{"formula": "TiWAl", "sg": "#42", "xc": "SOGGA", "V/N [A^3/atom]": 16}
{"formula": "tantalum tetratelluride", "sg": "#124", "xc": "vdW-DF3-opt1", "remark": "without LO-TO splitting", "maximum zone-center phonon frequency (no LO-TO splitting) [cm⁻¹]": 178}
{"formula": "Ac3H3I2ClBr3", "sg": "#8", "xc": "rVV10", "theoretical electronic band gap [eV]": 3.7}
{"formula": "RbTlS", "sg": "#156", "xc": "r2SCAN0", "V/N [A^3/atom]": 34}
{"formula": "SrMgLa2", "sg": "#25", "xc": "DFT (PBEsol)", "electronic density of states near the Fermi level (within about 0.2 eV) [states/eV per atom]": 1.176, "mean carrier speed at the Fermi energy [10⁵ m/s]": 2.744, "isotropic shear modulus μ (Hill approximation) [GPa]": 10.92, "E_Hill [GPa]": 28.20, "direction-averaged Drude plasma frequency [eV]": 3.134, "ρ0λ averaged over transport directions [10⁻¹⁶ Ω m²]": 16.61}
{"formula": "Nb4B2SnTe", "sg": "#187", "case": "+2.4% strain along [11-20], no Poisson relaxation", "xc": "DFT (r2SCAN)", "electronic density of states near the Fermi level (within about 0.2 eV) [states/eV per atom]": 0.388, "E(ε) − E(0) [meV per atom]": 6.849, "σ (uniaxial, tension positive) [GPa]": 5.361}
{"formula": "NbTi3C2N2", "sg": "#139", "xc": "DFT (PBEsol)", "second-order elastic constant C33 [GPa]": 650.1, "second-order elastic constant C44 [GPa]": 185.3, "Poisson's ratio (Hill)": 0.212, "polycrystalline longitudinal elastic wave velocity vl [km/s]": 9.796, "polycrystalline shear wave velocity [km/s]": 5.921, "ΘD (elastic) [K]": 907.4}
{"formula": "Ni6InSn5", "sg": "#155", "xc": "MACE-MPA-0 (machine-learned potential)", "V/N [A^3/atom]": 18}
{"formula": "BaHN", "sg": "#62", "xc": "AM05", "theoretical electronic band gap [eV]": 1.3}
{"formula": "ordered Ta0.5Nb0.5Mo", "sg": "#6", "xc": "revTPSS", "V/N [A^3/atom]": 17}
{"formula": "Ru2Al3", "sg": "#139", "case": "[100]–[001] shear strain: +1.12%", "xc": "DFT (PBEsol)", "remark": "without LO-TO splitting", "maximum zone-center phonon frequency (no LO-TO splitting) [cm⁻¹]": 411}
{"formula": "Al4P3Sb", "sg": "P3m1", "xc": "hybrid DFT (HSE06)", "theoretical lowest direct bandgap [eV]": 1.075}